Computed values

Formula; Space group; Case; Method; Remark; Result
rutile SnO2; P42/mnm; Al on Sn's site, net spin 2 μB at charge +1 and 1 μB at charge 0; HISS; such values missed their lab check; "vertical PL energy, conduction band electron captured by the defect at q = +1 1.61 eV; vertical photoionization energy for hole emission from charge state +1 2.44 eV"
4H-SiC; #186; C monovacancy neighboring a substitutional O impurity at the C site (VC–OC), hk configuration on C sites, total magnetic moment 0 μ_B for q = +2 and 1 μ_B for q = +1; DD-r2SCAN; such values missed their lab check; "vertical PL energy, conduction band electron captured by the defect at q = +2 1.55 eV; vertical photoionization energy for electron emission from charge state +1 2.70 eV; Eem^vert (h⁺ capture, initial q = +1) 0.80 eV; vertical photoionization energy for hole emission from charge state +2 1.95 eV"
rutile GeO2; -; substitutional Ag impurity at the Ge site (AgGe), spin-polarized, total moment 1 μB at charge state 0 and 2 μB at charge state -1; HISS; such values missed their lab check; "vertical PL energy, conduction band electron captured by the defect at q = 0 2.20 eV; vertical photoionization energy for electron emission from charge state -1 4.26 eV; Eem^vert (h⁺ capture, initial q = -1) 0.78 eV; vertical photoionization energy for hole emission from charge state 0 2.84 eV"
anatase TiO2; I41/amd; vacancy of Ti, net spin 1 μB at charge -1 and 0 μB at charge -2, in a metastable form at charge -2; HSE06; "one charge is never the lowest (negative U); the host also self-traps holes; such energies were too low in their lab check"; Eem^vert (h⁺ capture, initial q = -2) 0.79 eV
GaN; -; substitutional Zn impurity at the Ga site neighboring a substitutional Al impurity at the Ga site (ZnGa–AlGa), spin-polarized, total moment 1 μB at charge state 0 and 0 μB at charge state -1; r2SCAN; "depends on the cell's size; such energies were too low in their lab check"; "vertical PL energy, conduction band electron captured by the defect at q = 0 2.02 eV; vertical photoionization energy for hole emission from charge state 0 0.34 eV"
c-In2O3; -; substitutional Te impurity at the O site (TeO), spin-polarized, total moment 1 μB at charge state +5 and 0 μB at charge state +4; DD-r2SCAN; "one charge is never the lowest (negative U); it has rearranged away from the named sites; an unsure charge correction; the host also self-traps holes; such values missed their lab check"; "Eem^vert (h⁺ capture, initial q = +4) 0.07 eV; vertical photoionization energy for hole emission from charge state +5 1.99 eV"
C; #227; lattice vacancy neighboring a lattice vacancy (VC–VC), spin-polarized, total moment 1 μB at charge state +1 and 2 μB at charge state 0; HISS; "the spin is unsure; such values missed their lab check"; "vertical PL energy, conduction band electron captured by the defect at q = +1 5.02 eV; vertical photoionization energy for electron emission from charge state 0 5.24 eV; Eem^vert (h⁺ capture, initial q = 0) 0.78 eV; vertical photoionization energy for hole emission from charge state +1 1.00 eV"
cubic Y2O3; -; Y monovacancy (VY), 6-fold O-coordinated Y site, mean distance 2.28 Å, total magnetic moment 1 μB for q = 0 and 0 μB for q = -1; DD-r2SCAN; "one charge is never the lowest (negative U); the host also self-traps holes; such values missed their lab check"; "Eem^vert (h⁺ capture, initial q = -1) 1.09 eV; vertical photoionization energy for hole emission from charge state 0 4.39 eV"
monoclinic HfO2; -; interstitial H neighboring an O monovacancy (H_{i}–V_{O}), O site with Hf coordination number 3 and average bond distance 2.08 Å, supercell moment 1 μB for charge +2, 0 μB for charge +1, metastable atomic arrangement for charge +1; HISS; "one charge is never the lowest (negative U); the pair isn't bound at some charges; the host also self-traps holes; such values missed their lab check"; "Eem^vert (h⁺ capture, initial q = +1) 3.48 eV; vertical photoionization energy for hole emission from charge state +2 5.69 eV"
hexagonal BN; -; substitutional O impurity at the N site (ON), spin-polarized, total moment 0 μB at charge state +1 and 1 μB at charge state 0; DD-r2SCAN; such values missed their lab check; "vertical PL energy, conduction band electron captured by the defect at q = +1 0.58 eV; vertical photoionization energy for electron emission from charge state 0 3.07 eV; Eem^vert (h⁺ capture, initial q = 0) 3.67 eV; vertical photoionization energy for hole emission from charge state +1 6.16 eV"
α-Al2O3; -; O monovacancy neighboring a substitutional F impurity at the O site (VO–FO), total magnetic moment 0 μB for q = +3 and 1 μB for q = +2, metastable configuration at q = +3; HSE06; "the pair isn't bound at some charges; such energies were too low in their lab check"; "vertical PL energy, conduction band electron captured by the defect at q = +3 3.48 eV; vertical photoionization energy for electron emission from charge state +2 6.64 eV; Eem^vert (h⁺ capture, initial q = +2) 1.47 eV; vertical photoionization energy for hole emission from charge state +3 4.63 eV"
ordered Hf0.5Zr0.5O2; #7; substitutional Sb impurity at the Hf site (SbHf), total magnetic moment 1 μB for q = -2 and 0 μB for q = -3, metastable configuration at q = -3; r2SCAN; "one charge is never the lowest (negative U); the same atoms are lower as another defect; the host also self-traps holes; such energies were too low in their lab check"; Eem^vert (h⁺ capture, initial q = -3) 3.08 eV
monoclinic ZrO2; #14; substitutional N impurity at the O site (NO), 3-fold Zr-coordinated O site, mean distance 2.09 Å, total magnetic moment 0 μB for q = +5 and 1 μB for q = +4; r2SCAN; "it has rearranged away from the named sites; a lower electronic state was found; such energies were too low in their lab check"; vertical PL energy, conduction band electron captured by the defect at q = +5 2.78 eV
monoclinic Ga2O3; -; O monovacancy neighboring a substitutional Sn impurity at the Ga site (VO–SnGa), occupying the Ga(6 O, mean 2.00 Å) and O(4 Ga, mean 2.01 Å) sites, net magnetization 1 μB in charge state +2 and 0 μB in charge state +1, metastable configuration in charge states +2 and +1; HISS; "one charge is never the lowest (negative U); the pair isn't bound at some charges; the host also self-traps holes; such values missed their lab check"; "Eem^vert (h⁺ capture, initial q = +1) 1.74 eV; vertical photoionization energy for hole emission from charge state +2 4.54 eV"
zinc-blende Si0.5Ge0.5; -; substitutional Au impurity at the Si site (AuSi), chemically ordered alloy, total spin moment of 2 μ_B in the +1 charge state and 1 μ_B in the 0 charge state; DD-r2SCAN; "the spin is unsure; a lower electronic state was found; such values missed their lab check"; "vertical PL energy, conduction band electron captured by the defect at q = +1 0.81 eV; vertical photoionization energy for electron emission from charge state 0 1.01 eV; Eem^vert (h⁺ capture, initial q = 0) 0.08 eV; vertical photoionization energy for hole emission from charge state +1 0.29 eV"
hexagonal La2O3; -; O interstitial (O_{i}), spin-polarized, total moment 1 μB at charge state +1 and 0 μB at charge state 0; HSE06; "one charge is never the lowest (negative U); such energies were too low in their lab check"; vertical PL energy, conduction band electron captured by the defect at q = +1 3.43 eV
GaAs; -; substitutional Bi impurity at the Ga site (BiGa), spin-polarized, total moment 1 μB at charge state +1 and 0 μB at charge state 0; HISS; such values missed their lab check; "vertical PL energy, conduction band electron captured by the defect at q = +1 0.63 eV; vertical photoionization energy for electron emission from charge state 0 0.86 eV; Eem^vert (h⁺ capture, initial q = 0) 0.86 eV; vertical photoionization energy for hole emission from charge state +1 1.09 eV"
diamond-cubic Ge; Fd-3m; Ga on Ge's site next to In on Ge's site, net spin 0 μB at charge 0 and 1 μB at charge -1; HSE06; "the pair isn't bound at some charges; such energies were too low in their lab check"; "vertical PL energy, conduction band electron captured by the defect at q = 0 0.48 eV; vertical photoionization energy for hole emission from charge state 0 0.31 eV"
diamond cubic Si; Fd-3m; Ge on Si's site next to interstitial N, net spin 1 μB at charge 0 and 0 μB at charge -1, in a metastable form at charge 0; HISS; such values missed their lab check; "vertical PL energy, conduction band electron captured by the defect at q = 0 0.70 eV; vertical photoionization energy for electron emission from charge state -1 1.06 eV; Eem^vert (h⁺ capture, initial q = -1) 0.36 eV; vertical photoionization energy for hole emission from charge state 0 0.72 eV"
InGaZnO4; P2/m; Al on Zn's site next to a vacancy of In, with its cations ordered, on the In site with 6 O neighbours at a mean 2.19 Å, net spin 2 μB at charge 0 and 1 μB at charge -1; HISS; "one charge is never the lowest (negative U); the same atoms are lower as another defect; the spin is unsure; such values missed their lab check"; "vertical PL energy, conduction band electron captured by the defect at q = 0 1.13 eV; vertical photoionization energy for hole emission from charge state 0 2.91 eV"
C-type Sc2O3; -; O monovacancy (VO), spin-polarized, total moment 1 μB at charge state +1 and 0 μB at charge state 0; DD-r2SCAN; such values missed their lab check; "vertical PL energy, conduction band electron captured by the defect at q = +1 1.03 eV; vertical photoionization energy for electron emission from charge state 0 2.81 eV; Eem^vert (h⁺ capture, initial q = 0) 3.91 eV; vertical photoionization energy for hole emission from charge state +1 5.68 eV"
AlAs; -; interstitial H (H_{i}), spin-polarized, total moment 1 μB at charge state 0 and 0 μB at charge state -1; DD-r2SCAN; "one charge is never the lowest (negative U); such values missed their lab check"; "vertical PL energy, conduction band electron captured by the defect at q = 0 0.81 eV; vertical photoionization energy for hole emission from charge state 0 1.54 eV"
MgO; -; substitutional Tc impurity at the Mg site (TcMg), spin-polarized, total moment 2 μB at charge state +3 and 3 μB at charge state +2; HISS; such values missed their lab check; "vertical PL energy, conduction band electron captured by the defect at q = +3 6.18 eV; vertical photoionization energy for hole emission from charge state +3 1.63 eV"
cubic CaF2; -; interstitial H (H_{i}), spin-polarized, total moment 1 μB at charge state 0 and 0 μB at charge state -1; r2SCAN; "one charge is never the lowest (negative U); such energies were too low in their lab check"; "vertical PL energy, conduction band electron captured by the defect at q = 0 1.32 eV; vertical photoionization energy for electron emission from charge state -1 5.43 eV; Eem^vert (h⁺ capture, initial q = -1) 2.61 eV; vertical photoionization energy for hole emission from charge state 0 6.71 eV"